Calculated properties

crystal & symmetry & system & method & remark & result \\
\hline
ordered Hf0.8Zr0.2S1.8Se0.2 & P3m1, trigonal & neutral hafnium monovacancy (site 2 of 4), 60-atom supercell & PBEsol & doubtful: the cell, or its vacuum, may be too small for this result & computed widest gap near the Fermi level 0.623 eV; computed gap between filled and empty levels 0.623 eV \\
ordered Ta1.5Nb0.5Au & Fmm2, orthorhombic & - & PBEsol & - & volume 18.0 Å³/atom \\
Ni3PdSe6 & R3, rhombohedral & - & r2SCAN & - & density of states within about 0.4 eV of the Fermi level 0.553 states/eV per atom \\
Al3CuY2 & P6_3/mmc, hexagonal & (10-10) facet, 4.8 Å slab & PBEsol & - & density of states within about 0.2 eV of the Fermi level 0.964 states/eV per atom \\
lithium tetraiodogallate & I-4, tetragonal & neutral gallium monovacancy, 48-atom supercell & r2SCAN+D3(BJ)-ATM & - & net spin moment of the cell 1 μB; largest spin moment on one atom 0.334 μB \\
Ag5Pt4 & I4/mmm, tetragonal & neutral platinum-on-silver antisite defect (next to 6 Ag and 6 Pt), 27-atom simulation cell, Ag-rich chemical potentials & r2SCAN & - & formation energy 0.12 eV \\
BiO8TaY2 & I-4m2, tetragonal & - & r2SCAN & - & formation energy -2.75 eV/atom \\
F6Rb2Rh & P-3m1, trigonal & - & r2SCAN & - & formation energy -2.47 eV/atom \\
Ir3InAl2 & P4/mmm & neutral N interstitial, 24-atom cell & BLYP & - & density of states within about 0.4 eV of the Fermi level 0.282 states/eV per atom \\
Cu9Ti & C2/m, monoclinic & - & MACE-MPA-0 (machine-learned potential) & - & bulk modulus 134 GPa \\
CGeSi2 & Pmc2_1, orthorhombic & neutral germanium monovacancy (site 2 of 2), 32-atom supercell & r2SCAN & - & density of states within about 0.4 eV of the Fermi level 0.106 states/eV per atom \\
Au2La8Pt & C2/m, monoclinic & (1 1 0) facet, 10.0 Å slab & PET-MAD-S 1.6 (machine-learned potential) & - & surface energy 0.76 J/m2 \\
Ir9V2Zn & P4/mmm, tetragonal & copper substitutional on zinc, on 1 of 4 sublattice sites & PBEsol & - & density of states within about 0.4 eV of the Fermi level 0.778 states/eV per atom \\
Au3BaPt2 & P6/mmm, hexagonal & neutral platinum monovacancy, 36-atom supercell & r2SCAN & - & mean outward shift of the defect site's first shell of neighbours -0.037 Å; largest shift of a host atom 0.074 Å \\
La2NiRu3 & R-3m, rhombohedral & - & PBEsol & - & formation energy -0.18 eV/atom \\
Co5Hf & F-43m, cubic & - & MGGAC & - & density of states within about 0.4 eV of the Fermi level 0.886 states/eV per atom; spin polarisation near the Fermi level -56.01 %; largest spin moment on one atom 1.888 μB \\